First-principles data

At the PBEsol on r2SCAN geometries level, Ga on Mo's site in amorphous Mo2C (mean over sites) (remark: not checked against measurements; a learned potential made the glass; only 1 site gave a value; sites were chosen for an easy hop of the host's atom) shows a vacancy exchange barrier with a neighboring Mo vacancy of 0.65 eV and a ΔQ relative to Mo self-diffusion (ΔEm − Eb, vacancy mechanism, Eb > 0 for attraction) of -0.21 eV. According to PBEsol on r2SCAN geometries, substitutional Nb on the Mo site in amorphous MoN (unweighted average over sites) (remark: not checked against measurements; a learned potential made the glass; sites were chosen for an easy hop of the host's atom) has a vacancy exchange barrier with a neighboring Mo vacancy of 0.90 eV.